Simulation summary

PET-OMAD-S (machine-learned potential) run on TiPd2Ag (space group Fm-3m) (remark: without LO-TO splitting) finished: highest optical phonon frequency at Γ = 196 1/cm
r2SCAN run on rhombohedral Pd4Pt (space group R-3m, #166) finished: average DOS within approximately ±0.2 eV of the Fermi level = 1.855 states/eV per atom
WC run on trigonal ZnPbSeTe (space group P3m1, #156) finished: electron effective mass = 0.31 m_0
PBEsol run on trigonal LuYLa2O6 (space group P3m1, #156) finished: C13 = 102.4 GPa, C33 = 152.4 GPa, C44 = 77.34 GPa, Poisson's ratio from the Hill-averaged bulk and shear moduli = 0.372, isotropic aggregate V_P = 5.091 km s⁻¹, polycrystalline shear wave velocity = 2.299 km s⁻¹